DFT results

At the DFT-HSE06 level, Sn_{Pb} in B1 lead(II) sulfide shows a dNN(Sn–S) at q = +2 of 2.58 Å and an off-centre displacement of the Sn atom at charge +2 of 0.00 Å.
According to DFT-HSE06, Sn_{Hf} in 1T-hafnium disulfide has a dNN(Sn–S) at q = 0 of 2.55 Å, an off-centre displacement of the Sn atom at charge 0 of 0.00 Å, a dNN(Sn–S) at q = -1 of 2.58 Å and an off-centre displacement of the Sn atom at charge -1 of 0.00 Å.